Simulation summary

compound  system  functional  remark  result
polar orthorhombic (Pca21) ZrO2 with Lu on 6.25% of the cation sites and compensating vacancies on 1.56% of the O sites  (001) film at +2% biaxial strain, one quasi-random Zr30Lu2O63 cell, uniform polarization reversal with oxygen crossing the cation planes, through Pbcm  r2SCAN meta-GGA  not checked against measurements  switching barrier 159.6 meV per formula unit; energy of the reversed state relative to the start, with the dopants left in place 2.5 meV per formula unit; spontaneous polarization (half the charge switched along c) 71.0 μC/cm²
gas-phase protolysis TaH3Cp2 + HCOOH → TaH3(HCOO)Cp + CpH  -  ωB97X-D3(BJ)  -  reaction entropy at 298 K and 1 bar 33.0 J/(mol K); zero-point contribution to the reaction enthalpy -7.1 kJ/mol
amorphous In-Ga-Zn oxide (In:Ga:Zn = 2:1:2)  O atom (neighbours Zn at 1.88 Å (which has 3 O), In at 2.01 Å (4 O), In at 2.08 Å (6 O); 2.96 Å from the defect) at an O vacancy holding one H (charge +1; as H on metal; the missing O was bonded to 1 In, 1 Ga and 1 Zn; nearest metals Ga at 1.9 Å, Zn at 2.2 Å, Zn at 2.7 Å, In at 3.0 Å and Ga at 3.7 Å)  LAK on r2SCAN geometries  such values missed their lab check; a learned potential made the glass  quadrupole coupling C_Q of ¹⁷O 4.67 MHz; field-gradient asymmetry η 0.12
Ru(tmm)(CO)3 adsorbed on Al-terminated RuAl(100) precovered with 22.3 Ru per nm²  1.61 nm² cell, tmm: trimethylenemethane  rev-vdW-DF2  an adsorbed state may be short-lived; it may split as it lands; the search may have missed a lower arrangement of the layer  longest Ru-C bond length within the adsorbate 2.20 Å; longest C-O bond length within the adsorbate 1.22 Å